First-principles data

zincblende ZnS, temperature: 300, bands: hse06, carriers: holes, doping: 19 | derived from HSE06 and from r2SCAN's bands fitted to HSE06's (with spin-orbit coupling) | bandgap calculated with spin–orbit coupling (SOC) 3.35 eV; vs experiment: band gap 3.7 eV (zincblende, 300 K)
cesium rubidium bromide CsRbBr₆ (space group I422), gap: HSE06, wavelength: 589, thickness: 500 | HSE06 (with r2SCAN's spin-orbit coupling added) | bandgap calculated with spin–orbit coupling (SOC) 3.06 eV | calculated Eg^dir − Eg (with SOC) 0.00 eV
CsScPb intermetallic (space group P4/nmm), temperature: 300, carriers: electrons, doping: 19 | r2SCAN's bands with HSE06's correction to the gap (with spin-orbit coupling) | bandgap calculated with spin–orbit coupling (SOC) 1.01 eV
zinc beryllium sulfide ZnBeS₂ (space group I4̄2d), temperature: 300, bands: hse06, carriers: holes, doping: 19 | derived from HSE06 and from r2SCAN's bands fitted to HSE06's (with spin-orbit coupling) | bandgap calculated with spin–orbit coupling (SOC) 4.12 eV